Simulation summary

CoLaMg2Ba (P4/mmm, #123), V_{La}[0], calculated in a cell of 30 atoms
functional: hybrid DFT (HSE06)
average DOS within approximately ±0.4 eV of the Fermi level: 0.591 states/eV per atom